Computed values

Task: estimate the r²SCAN result for AuAl (Pm-3m, no. 221) (in the unit cell of PdAl) (remark: without LO-TO splitting).
Answer: ω_max(Γ) 240 1/cm

Q: What does GGA-PBEsol give for SnCdS2 (P3m1, no. 156) (remark: without LO-TO splitting)?
A: The ω_max(Γ) is 297 1/cm.

Q: What does PET-OMAD-S (machine-learned potential) give for Ga3Al2BAs6 (P3m1, no. 156) ((0001)-plane biaxial strain: +0.8%) (remark: without LO-TO splitting)?
A: The ω_max(Γ) is 619 1/cm.

Task: estimate the GGA-PBEsol result for HfZr2Pd (P4/mmm, no. 123) (remark: without LO-TO splitting).
Answer: ω_max(Γ) 189 1/cm

Q: What does r²SCAN give for ordered Cd0.4Zn0.6O (Cm, no. 8) (+2.4% [100] uniaxial strain) (remark: without LO-TO splitting)?
A: The ω_max(Γ) is 538 1/cm.

Task: estimate the r2SCAN+D3(BJ) result for K2RhO2F (P-3m1, no. 164) (remark: without LO-TO splitting).
Answer: ω_max(Γ) 522 1/cm

Task: estimate the SevenNet-0 (machine-learned potential) result for La2Pt2Zn (Immm, no. 71) (remark: doubtful: it relaxed to a cell whose proportions differ from the given one's by over 8%; without LO-TO splitting).
Answer: ω_max(Γ) 134 1/cm

Task: estimate the MACE-MPA-0 (machine-learned potential) result for Ge2Nb2O7 (C2/m, no. 12) (remark: without LO-TO splitting).
Answer: ω_max(Γ) 715 1/cm

Q: What does HSE give for Ti3Co (Immm, no. 71) (strained +3% in shear between [100] and [001]) (remark: without LO-TO splitting)?
A: The ω_max(Γ) is 304 1/cm.

Task: estimate the r²SCAN result for Cd2SnS2Se (P3m1, no. 156) (remark: without LO-TO splitting).
Answer: ω_max(Γ) 248 1/cm

Q: What does GGA-PBEsol give for CuAu2AsTe4 (I-42m, no. 121) (remark: without LO-TO splitting)?
A: The ω_max(Γ) is 185 1/cm.

Q: What does PET-OMat-S (machine-learned potential) give for Ca10CuAg (I4/mmm, no. 139) ((110)-plane biaxial strain: -2.4%) (remark: without LO-TO splitting)?
A: The ω_max(Γ) is 187 1/cm.

Task: estimate the HISS result for RhInO4 (P21/c, no. 14) (remark: without LO-TO splitting).
Answer: ω_max(Γ) 800 1/cm

Task: estimate the GGA-PBEsol result for KLi2SbS4 (I-42m, no. 121) (strained +3% in shear between [110] and [001]) (remark: without LO-TO splitting).
Answer: ω_max(Γ) 374 1/cm

Task: estimate the r²SCAN result for AlRhPdZn (F-43m, no. 216) (remark: without LO-TO splitting).
Answer: ω_max(Γ) 282 1/cm

Q: What does HSE give for PdNiF6 (R-3, no. 148) (remark: without LO-TO splitting)?
A: The ω_max(Γ) is 603 1/cm.

Task: estimate the GGA-PBEsol result for Rh2PdZn3 (P4/mmm) (remark: without LO-TO splitting).
Answer: ω_max(Γ) 231 1/cm

Task: estimate the rigid-ion Morse (force field) result for strontium zinc oxide (SrZnO2) (Pnma, no. 62) (under 12 GPa) (remark: without LO-TO splitting).
Answer: ω_max(Γ) 734 1/cm

Q: What does optPBE-vdW give for Hg3Zn2Se5 (R3m) (remark: without LO-TO splitting)?
A: The ω_max(Γ) is 208 1/cm.

Q: What does HSE give for Nb2RuNi (P4/mmm, no. 123) (in the unit cell of W2RuNi) (remark: without LO-TO splitting)?
A: The ω_max(Γ) is 306 1/cm.

Task: estimate the optPBE-vdW result for Sc2Co3Ga (R-3m, no. 166) (under 10 GPa) (remark: without LO-TO splitting).
Answer: ω_max(Γ) 378 1/cm

Task: estimate the GGA-PBEsol result for PdAuAgIn (I-4m2) (-2.4% biaxial strain in the (100) plane) (remark: without LO-TO splitting).
Answer: ω_max(Γ) 179 1/cm

Q: What does HISS give for δ-tungsten mononitride (strained +2.25% in shear between [0001] and [1-100]) (remark: without LO-TO splitting)?
A: The ω_max(Γ) is 539 1/cm.

Task: estimate the Stillinger-Weber (force field) result for Hg2Zn4TeSSe4 (C2, no. 5) (remark: without LO-TO splitting).
Answer: ω_max(Γ) 410 1/cm